Calculated properties

compound  space group  functional  computed bandgap [eV]
LiAg3O2  Pn-3m  HSE06 hybrid DFT  0.0
Hf3ZrC3N  Pmmm  revPBE  0.0